rhombohedral Li₂AuPtCd₄ in R3m, rhombohedral was studied in GGA-PBEsol, where its atomic volume equals 17.2 Å3/atom.